* isolated slab with 6 metal-atom layers built from bulk ferroelectric Pca21 Hf0.5Zr0.5O2 in the (010) orientation, polar axis c, Hf and Zr in alternate planes, with 1 H2O taken up on each face per 27 Å² cell: r2SCAN on r2SCAN+rVV10 geometries (remark: the same calculation in r2SCAN+rVV10 missed its lab check) surface energy σ (mean of both faces, relative to the crystal and free H2O at 0 K) 0.82 J/m^2, reaction energy per H2O taken up by the bare film (negative if exothermic) -1.897 eV
* freestanding (100)-oriented nonpolar Pbcn HfO2 thin film with a thickness of 6 cation layers, indexed on a 4.9 × 5.7 × 5.2 Å cell, with 2 H2O taken up on each face per 30 Å² cell: one-shot HSE06 on r2SCAN+rVV10 orbitals and geometries (remark: the same calculation in r2SCAN+rVV10 missed its lab check) surface energy σ (mean of both faces, relative to the crystal and free H2O at 0 K) 0.00 J/m^2, reaction energy per H2O taken up by the bare film (negative if exothermic) -1.810 eV
* m-ZrO2 (110) slab in vacuum (P21/c, 8 cation layers), with 1 × (3 O replaced by 2 N) on each face per 39 Å² cell: LDA on r2SCAN+rVV10 geometries (remark: not checked against measurements) surface energy σ (mean of both faces, relative to the crystal and free NH3 and H2O at 0 K) 3.63 J/m^2, relative energy ΔE with the bulk m-phase (P21/c) and isolated NH3 and H2O at 0 K as reference states 1090.5 meV per cation, E_sub per 2 N replacing 3 O (bare film reference, NH3 source, H2O by-product, negative if favorable) 4.964 eV, unsigned vacuum potential jump ΔV_vac between opposite faces 0.01 eV
* Si2Zr (Cmcm), (011) slab, outer planes as cut: Si/Si/Zr/Si2 at depths of 0.0/0.4/0.6/1.1 Å, axes: 3.7 × 14.8 × 3.7 Å: rev-vdW-DF2 (remark: not checked against measurements; the surface reconstructs far from this termination) surface energy σ (at mid-range chemical potentials) 1.79 J/m^2, surface energy σ (Si-poor limit) 1.81 J/m^2, surface energy σ (Si-rich limit) 1.78 J/m^2
* a free-standing (10-10) film of 6 cation layers cut from wurtzite (P63mc) GaN, 2×1 cell, with 1 H2O taken up on each face per 33 Å² cell: r2SCAN+rVV10 (remark: this method missed its lab check) surface energy σ (mean of both faces, relative to the crystal and free H2O at 0 K) 0.79 J/m^2, reaction energy per H2O taken up by the bare film (negative if exothermic) -2.703 eV
* Ir (Fm-3m), (553) surface, unreconstructed, vicinal to (111): RPBE on rescaled PBEsol geometries (remark: not checked against measurements) surface energy σ 2.31 J/m^2
* substrate-free TiO2 film (tetragonal rutile, P42/mnm) with (101) orientation and 6 layers of cations, at +2% biaxial strain, bare: r2SCAN+rVV10 (remark: not checked against measurements) surface energy σ (mean of both faces, relative to the equally strained crystal) 1.40 J/m^2, unsigned vacuum potential jump ΔV_vac between opposite faces 0.01 eV
* a free-standing (100) film of 5 cation layers cut from body-centred tetragonal (P42/mnm) AlN, indexed on a 5.3 × 5.3 × 3.1 Å cell, bare: PBEsol on r2SCAN+rVV10 geometries (remark: not checked against measurements) surface energy σ (mean of both faces) 1.69 J/m^2, E_rel (ref. bulk WZ, P63mc) 422.2 meV per cation, energy of the crystal that it was cut from relative to the bulk wurtzite (P63mc) phase 76.8 meV per cation, unsigned vacuum potential jump ΔV_vac between opposite faces 0.00 eV